DFT results

formula	case	theory	remark	thermochemical threshold at 0 K [eV]
gas-phase dissociative ionization e⁻ + MoMeF → MoMe⁺ + F + 2 e⁻	-	ωB97M-V//ωB97X-D3(BJ)	not checked against measurements	12.38
gas-phase SiH3⁺ formation via e⁻ + V(SiH3)3 → V(SiH3)2 + SiH3⁺ + 2e⁻	-	B2GP-PLYP-D3(BJ)//ωB97X-D3(BJ)	not checked against measurements; spin-contaminated	9.56
gas-phase ion-pair dissociation e⁻ + MoBr5 → MoBr4⁺ + Br⁻ + e⁻	-	PBE0-D3(BJ)//ωB97X-D3(BJ)	not checked against measurements	6.40
Ge⁻ + S channel of DEA to gaseous GeS	-	r²SCAN-D4//ωB97X-D3(BJ)	not checked against measurements	4.26
reaction TeH(CF3)(g) + e⁻ → TeH⁻(g) + CF3(g)	-	r²SCAN-D4//ωB97X-D3(BJ)	not checked against measurements	0.03
gas-phase dissociative ionization e⁻ + SnMeI2 → SnI2⁺ (rearranged) + CH3 + 2 e⁻	-	CCSD(T)//ωB97X-D3(BJ)	not checked against measurements	9.83
gas-phase negative ion formation via e⁻ + NHBr2 → NBr2 + H⁻	-	CCSD(T)//ωB97X-D3(BJ)	not checked against measurements	2.78
gas-phase DEA reaction SnHCl2 + e⁻ → SnCl2⁻ + H	-	B2GP-PLYP-D3(BJ)//ωB97X-D3(BJ)	not checked against measurements	-0.67
gas-phase ion-pair formation e⁻ + AlMe(CF3) → Al(CF3)⁺ + CH3⁻ + e⁻	-	CCSD(T)//ωB97X-D3(BJ)	not checked against measurements	10.53
dissociative electron ionisation of an isolated SbOF2 molecule into SbOF⁺, atomic fluorine and 2 outgoing electrons	-	CCSD(T)//ωB97X-D3(BJ)	not checked against measurements	13.39
gas-phase dissociative ionization e⁻ + Hf(OMe) → Hf + OCH3⁺ (rearranged) + 2 e⁻	-	B2GP-PLYP-D3(BJ)//ωB97X-D3(BJ)	not checked against measurements; an atom's spin-orbit lowering may be too small	12.48
the gas-phase dissociative ionization e⁻ + MoHF3 → MoHF2⁺ + F + 2 e⁻	-	CCSD(T)//ωB97X-D3(BJ)	not checked against measurements	14.18
dissociative electron ionisation of an isolated VF4 molecule into VF3⁺, atomic fluorine and 2 outgoing electrons	-	B2GP-PLYP-D3(BJ)//ωB97X-D3(BJ)	not checked against measurements; a structure keeps a stray imaginary mode	14.66
gas-phase dissociative ionization e⁻ + Te(NMe2) → Te + NMe2⁺ + 2 e⁻	-	ωB97M-V//ωB97X-D3(BJ)	not checked against measurements; a ground state's spin is unsure; the ion is taken intact, though it has a lower isomer	10.65
the gas-phase dissociative electron attachment e⁻ + TeMeCl → TeCl + CH3⁻	-	B2GP-PLYP-D3(BJ)//ωB97X-D3(BJ)	not checked against measurements	2.22
the gas-phase dissociative ionization e⁻ + RhF2(OH) → RhF(OH) + F⁺ + 2 e⁻	-	PBE0-D3(BJ)//ωB97X-D3(BJ)	not checked against measurements	20.39
e + In(OAc)3 → OAc + In(OAc)2+ + 2e (dissociative ionization, gas phase)	-	B2GP-PLYP-D3(BJ)//ωB97X-D3(BJ)	not checked against measurements	11.05
the gas-phase ion-pair formation e⁻ + EtOH → CH3CHOH⁺ + H⁻ + e⁻	parent molecule: ethanol	CCSD(T)//ωB97X-D3(BJ)	not checked against measurements	10.02
gas-phase dissociative ionization e⁻ + Si(tBu)Cl3 → SiCl3 + tBu⁺ + 2 e⁻	-	r²SCAN-D4//ωB97X-D3(BJ)	not checked against measurements	10.01
dissociative electron ionisation of an isolated TiI3 molecule into TiI2⁺, atomic iodine and 2 outgoing electrons	-	CCSD(T)//ωB97X-D3(BJ)	not checked against measurements; some of this molecule's thresholds have a large triples correction; includes a large, rough spin-orbit shift	10.72
gas-phase ion-pair dissociation e⁻ + ScCl2I → ScCl2⁺ + I⁻ + e⁻	-	CCSD(T)//ωB97X-D3(BJ)	not checked against measurements	7.91
the gas-phase dissociative electron attachment e⁻ + PH2Me → PHMe + H⁻	-	PBE0-D3(BJ)//ωB97X-D3(BJ)	not checked against measurements	2.70
gas-phase dissociative ionization e⁻ + WF6(PMe3) → WF6⁺ + PMe3 + 2 e⁻	-	ωB97M-V//ωB97X-D3(BJ)	not checked against measurements	14.42
the gas-phase dissociative ionization e⁻ + Rh(CO)(PF3) → Rh(CO) + PF3⁺ + 2 e⁻	-	r²SCAN-D4//ωB97X-D3(BJ)	not checked against measurements	12.85